Q: What does r2SCAN+rVV10 give for MgSb₃ in Cmcm?
A: The states at the Fermi level is 0.56 per eV per atom.

Task: estimate the r2SCAN+rVV10 result for Rb2LiAlP2 in Ibam.
Answer: distance to the next valence band 0.42 eV

Task: estimate the r2SCAN+U result for Na2BiCrF8 in Cmmm.
Answer: effective density of valence states at 300 K 1.6e+21 per cm³, distance to the next valence band of its spin 0.00 eV and distance to the valence top of the other spin 0.77 eV

Task: estimate the r2SCAN shifted to the HSE06 gap result for barium hexafluorotitanate in R3̄.
Answer: refractive index at long wavelengths 1.53, electronic permittivity 2.34, refractive index at 589 nm 1.54, birefringence at long wavelengths 0.006, birefringence at 589 nm 0.006 and Abbe number 56